Computed values

We ran PBEsol on SnIn₂Te (I4̄2d) and found that its VRH shear modulus G is 15.58 GPa, its E_Hill is 40.82 GPa, its second-order elastic constant C11 is 48.46 GPa, its second-order elastic constant C12 is 29.98 GPa, its second-order elastic constant C13 is 28.68 GPa and its second-order elastic constant C33 is 50.68 GPa.
When Sc₂HgSeTe₃ (P1) (cell parameters taken from HgAl₂SeTe₃) is calculated with PBEsol (remark: without LO-TO splitting), the ω_max(Γ) is 288 cm-1.
We ran SevenNet-l3i5 (machine-learned potential) on purple gold (AuAl₂) (+1.2% (001) biaxial strain) and found that its lowest zone-center optical phonon frequency (negative if imaginary) is 187.4 cm-1.
We ran PET-MAD-S 1.6 (machine-learned potential) on Li₄Au₄YCa₃ (Cm) and found that its VRH shear modulus G is 13.66 GPa, its E_Hill is 36.62 GPa, its highest phonon frequency at q = 0 for the cell used in the calculation is 382.3 cm-1, its excess enthalpy over a mechanical mixture of Imm2 CaAuLi and Imm2 YAuLi is -2.337 meV/atom, its Poisson's ratio (Hill) is 0.340 and its vL (polycrystal) is 2.934 km s⁻¹.
We ran PBEsol on Ga₂AgS₃I (Cm) and found that its lowest zone-center optical phonon frequency (negative if imaginary) is 26.29 cm-1.
We ran PBEsol on Ru₃Ta₂Sc (P4/mmm) and found that its N(E) within ~0.2 eV of EF is 0.683 states/eV per atom, its VRH shear modulus G is 84.57 GPa, its E_Hill is 225.3 GPa, its second-order elastic constant C11 is 328.8 GPa, its second-order elastic constant C12 is 184.6 GPa and its second-order elastic constant C13 is 164.8 GPa.
We ran HSE06 on LuTi2AlGa3 (Fmm2) and found that its V/N is 17.4 Å³ per atom.
When Al₂ZrSr₂BaO₉ (P3̄m1) (+0.5% (0001) biaxial strain) is calculated with HSE12+SOC, the N(E) within ~0.4 eV of EF is 0.352 states/eV per atom, the strain-induced change in total energy is 0.573 meV/atom and the ⟨σ∥⟩ (tension positive) is 1.543 GPa.